DFT results

| crystal | system | theory | remark | result |
|---|---|---|---|---|
| Ni at the Cu(111)/TiN(111) coincidence interface with N-terminated TiN | 0.66 nm² of interface per solute atom, surface cell ratio 4:3, relative rotation 30°, residual TiN strain -2.4% / -2.4% | DFT (r2SCAN) | this method missed its lab check; an idealized interface, with no sites tried inside the TiN | Rice-Wang change in the work of separation per solute atom (negative if embrittling) (solute on the TiN fracture surface) -0.19 eV; change in the work of separation per area (solute on the TiN fracture surface) -0.05 J/m² |
| the reaction ScCp3(g) + 3 Al(CH3CH(CH2)CH3)3(g) → Al3Sc(s) + 3 CpH(g) + 3 CH3CH(CH3)CH3(g) + 6 CH3C(CH2)CH3(g) | - | rev-vdW-DF2 | this method missed its lab check, putting depositions too far uphill | electronic reaction energy 3.43 eV; reaction free energy with each gas at 1 bar (200 °C) -2.98 eV; reaction free energy with each gas at 1 bar (300 °C) -4.21 eV; reaction free energy with each gas at 1 bar (400 °C) -5.43 eV |
| a 4-atom Ta cluster on bare TiC(100) | - | r²SCAN+rVV10 | this method missed its lab check; reactions weren't searched for, so a lower one may exist | energy of a form that breaks surface bonds, relative to the lowest intact form 2.35 eV |
| clean (111) facet of Cu | tetrakis(dimethylamido)hafnium adsorbed on a full inhibitor layer of trichloro(propyl)silane (bound by Si(nPr)Cl3 → SiC3H7Cl2* + Cl*; 2.0 per nm²), less one molecule per cell,, 1.48 nm² of surface per supercell | r²SCAN+rVV10 | - | shortest distance from the molecule's H to the surface's Cu 2.03 Å; height of the precursor's Hf above the undisturbed layer's top heavy atom 0.6 Å; net Bader charge of the adsorbed molecule 0.17 e |